Simulation summary

Task: estimate the r²SCAN result for Zn2Sn2Bi3As [C2].
Answer: formation energy -0.01 eV/atom

Task: estimate the r²SCAN result for BeZn$_3$TeS$_3$ [R3m, No. 160].
Answer: formation energy -0.85 eV/atom